bare α-Al2O3(0001), surface Al atom (bonded to 3 O, and to N of the adsorbate; 0.4 Å above the adsorbate-free surface's top heavy atom) beside intact adsorbed benzotriazole, coverage 0.73 per nm²
functional: r2SCAN ΔSCF on r2SCAN+rVV10 geometries
remark: its lab check passed, but had no case like this
binding energy offset of the aluminum 2p3/2 photoemission peak from the substrate's own peak: -0.39 eV
initial-state component of the Al 2p3/2 binding energy shift with respect to the substrate line: -0.66 eV
core-hole screening contribution to the Al 2p3/2 BE shift relative to the substrate signal: 0.27 eV

clean NiAl(110) slab, surface Al atom (bonded to 6 Ni and 4 Al, and to Br of the adsorbate; level with the adsorbate-free surface's top heavy atom) beside reacted HBr (split into Br (on Al and Ni) and H (on Ni)), adsorbed at a surface density of 1.08 × 10¹⁴ per cm²
functional: RPBE ΔSCF on r2SCAN+rVV10 geometries
remark: its lab check passed, but had no case like this; other products may be lower
binding energy offset of the aluminum 2p3/2 photoemission peak from the substrate's own peak: 0.38 eV

clean AlN(10-10) slab, surface Al atom (bonded to 3 N, and to O of the adsorbate; 0.1 Å below the adsorbate-free surface's top heavy atom) beside intact adsorbed EtOH, adsorbed at a surface density of 1.08 × 10¹⁴ per cm²
functional: PBEsol ΔSCF on r2SCAN+rVV10 geometries
remark: its lab check passed, but had no case like this; at best metastable, as a reacted form is lower
binding energy offset of the aluminum 2p3/2 photoemission peak from the substrate's own peak: 0.60 eV

distorted cubic TaN(100) without adsorbates, Al atom (bonded to 3 Cl, and to N of the surface) of intact adsorbed AlCl3, adsorbed at a surface density of 0.65 × 10¹⁴ per cm²
functional: RPBE ΔSCF on r2SCAN+rVV10 geometries
remark: not checked against measurements; the thin slab distorts; the surface is metastable, as it has a lower form; the slab is probably too thin, so it may be 0.4 eV off
aluminum 2p3/2 core-electron binding energy shift (ΔCEBE) from Al bonded to 3 Cl in gaseous AlCl<sub>3</sub>, after addition of the work function of the surface without adsorbate: -3.92 eV

clean RuAl(110) slab, surface Al atom (bonded to 6 Ru and 4 Al, and to I and Hf of the adsorbate; 0.1 Å below the adsorbate-free surface's top heavy atom; one of 2 alike) beside intact adsorbed HfI4, adsorbed at a surface density of 1.00 × 10¹⁴ per cm²
functional: r2SCAN ΔSCF on r2SCAN+rVV10 geometries
remark: its lab check passed, but had no case like this; partly dissociated, with a bond stretched by over 18%
binding energy offset of the aluminum 2p3/2 photoemission peak from the substrate's own peak: 0.41 eV
initial-state component of the Al 2p3/2 binding energy shift with respect to the substrate line: 0.52 eV
core-hole screening contribution to the Al 2p3/2 BE shift relative to the substrate signal: -0.11 eV